Simulation summary

crystal, case, theory, remark, thermochemical threshold energy at 0 K [eV]
the gas-phase dissociative ionization e⁻ + Mo(NtBu)(NMe2)2 → Mo(NtBu)(NMe2) + NMe2⁺ + 2 e⁻, -, r²SCAN-D4//ωB97X-D3(BJ), "not checked against measurements; a ground state's spin is unsure; the ion is taken intact, though it has a lower isomer", 11.46
gas-phase dipolar dissociation e⁻ + Pt(CO)4 → Pt(CO)3⁻ + CO⁺ + e⁻, -, PBE0-D3(BJ)//ωB97X-D3(BJ), not checked against measurements, 13.29
NH2⁺ + Mg(NH2) + 2e⁻ fragmentation channel of gas-phase Mg(NH2)2 under electron impact, -, PBE0-D3(BJ)//ωB97X-D3(BJ), not checked against measurements, 14.48
appearance of Au⁺ from gas-phase AuBr under electron impact (co-products: Br + 2 e⁻), -, CCSD(T)//ωB97X-D3(BJ), not checked against measurements, 11.73
gas-phase dissociative ionization e⁻ + RhMeF2 → RhF2⁺ + CH3 + 2 e⁻, -, PBE0-D3(BJ)//ωB97X-D3(BJ), not checked against measurements, 12.51
gas-phase ion-pair formation e⁻ + MoCp2Cl2 → MoCpCl2⁺ + Cp⁻ + e⁻, -, ωB97M-V//ωB97X-D3(BJ), not checked against measurements, 8.10
the gas-phase dissociative electron attachment e⁻ + Sn(NEtMe)3 → Sn(NEtMe)2⁻ + NEtMe, -, r²SCAN-D4//ωB97X-D3(BJ), not checked against measurements, 0.21
the gas-phase dissociative electron attachment e⁻ + Nb(SH) → Nb⁻ + SH, -, B2GP-PLYP-D3(BJ)//ωB97X-D3(BJ), not checked against measurements; an atom's spin-orbit lowering may be too small, 2.96
the gas-phase ion-pair formation e⁻ + AsFBr2 → AsFBr⁺ + Br⁻ + e⁻, -, B2GP-PLYP-D3(BJ)//ωB97X-D3(BJ), not checked against measurements, 8.07
gas-phase dissociative electron attachment e⁻ + GeCl4(NHMe2) → GeCl3(NHMe2) + Cl⁻, -, B2GP-PLYP-D3(BJ)//ωB97X-D3(BJ), not checked against measurements, -0.26
gas-phase ion-pair formation e⁻ + nBuOH → nBu⁺ (rearranged) + OH⁻ + e⁻, parent molecule: 1-butanol, CCSD(T)//ωB97X-D3(BJ), not checked against measurements, 9.32
dissociative attachment of a free electron to an isolated AuH molecule to form Au⁻ and H, -, PBE0-D3(BJ)//ωB97X-D3(BJ), not checked against measurements, 0.89
gas-phase ion-pair formation e⁻ + SeCl(OMe) → SeCl⁻ + OCH3⁺ (rearranged) + e⁻, -, PBE0-D3(BJ)//ωB97X-D3(BJ), not checked against measurements, 7.21
the gas-phase dissociative ionization e⁻ + MoO2I2 → MoO2I⁺ + I + 2 e⁻, -, r²SCAN-D4//ωB97X-D3(BJ), not checked against measurements, 11.89
gas-phase dipolar dissociation e⁻ + BCl2(OH2) → BCl2⁻ + H2O⁺ + e⁻, -, CCSD(T)//ωB97X-D3(BJ), not checked against measurements, 11.40
WF3⁺ formation from gas-phase WHF3 (e⁻ + WHF3 → WF3⁺ + H + 2e⁻), -, r²SCAN-D4//ωB97X-D3(BJ), not checked against measurements; a ground state's spin is unsure, 11.13
gas-phase dissociative ionization e⁻ + pyridine → C5H4N (SMILES [c]1ccncc1) + H⁺ + 2 e⁻, -, CCSD(T)//ωB97X-D3(BJ), -, 18.37
gas-phase ion-pair dissociation e⁻ + TiOF → TiO⁺ + F⁻ + e⁻, -, ωB97M-V//ωB97X-D3(BJ), not checked against measurements, 9.38
gas-phase ion-pair dissociation e⁻ + WH2Cl4 → WHCl4⁺ + H⁻ + e⁻, -, PBE0-D3(BJ)//ωB97X-D3(BJ), not checked against measurements, 9.44
gas-phase dissociative electron attachment e⁻ + CH3C≡CH → CH2C≡CH + H⁻, parent molecule: propyne, B2GP-PLYP-D3(BJ)//ωB97X-D3(BJ), not checked against measurements, 3.31
gas-phase dissociative electron attachment e⁻ + GaMe2(GeH3) → GaMe(GeH3) + CH3⁻, -, r²SCAN-D4//ωB97X-D3(BJ), not checked against measurements, 3.03
gas-phase ion-pair formation e⁻ + 2-C5F8 → C2F5⁺ + CF3CC⁻ + e⁻, parent molecule: octafluoro-2-pentyne, ωB97M-V//ωB97X-D3(BJ), not checked against measurements, 10.33
gas-phase dissociative electron attachment e⁻ + SnMe(CF3) → SnMe⁻ + CF3, -, r²SCAN-D4//ωB97X-D3(BJ), not checked against measurements, 1.24
gas-phase dissociative ionization e⁻ + Cu(nacnac)(NH3) → Cu(nacnac)⁺ + NH3 + 2 e⁻, "nacnac: N,N'-dimethyl-2,4-pentanediiminato", r²SCAN-D4//ωB97X-D3(BJ), not checked against measurements, 7.44
the gas-phase dissociative electron attachment e⁻ + C6F14 → n-C4F9 + C2F5⁻, parent molecule: perfluorohexane, B2GP-PLYP-D3(BJ)//ωB97X-D3(BJ), not checked against measurements, 1.74
gas-phase dissociative electron attachment e⁻ + GeMeBr2 → GeBr2 + CH3⁻, -, PBE0-D3(BJ)//ωB97X-D3(BJ), not checked against measurements, 1.43
gas-phase dissociative ionization e⁻ + SnMe3(NHtBu) → SnMe3 + NHtBu⁺ (rearranged) + 2 e⁻, -, r²SCAN-D4//ωB97X-D3(BJ), not checked against measurements, 7.82
gas-phase dissociative ionization e⁻ + Hf(OMe)4(OH2) → Hf(OMe)4 + H2O⁺ + 2 e⁻, -, B2GP-PLYP-D3(BJ)//ωB97X-D3(BJ), not checked against measurements, 12.89
the gas-phase dissociative ionization e⁻ + W(NO) → W⁺ + NO + 2 e⁻, -, ωB97M-V//ωB97X-D3(BJ), not checked against measurements; a ground state's spin is unsure; spin-contaminated, 10.25
dissociative attachment of a free electron to an isolated LaO molecule to form La⁻ and O, -, r²SCAN-D4//ωB97X-D3(BJ), not checked against measurements; an atom's spin-orbit lowering may be too small, 7.35
gas-phase dissociative ionization e⁻ + InCl2(NHtBu) → InCl(NHtBu)⁺ + Cl + 2 e⁻, -, PBE0-D3(BJ)//ωB97X-D3(BJ), not checked against measurements, 10.72
SiH3⁺ + V(SiH3)2 + 2e⁻ fragmentation channel of gas-phase V(SiH3)3 under electron impact, -, CCSD(T)//ωB97X-D3(BJ), not checked against measurements; some of this molecule's thresholds have a large triples correction, 9.86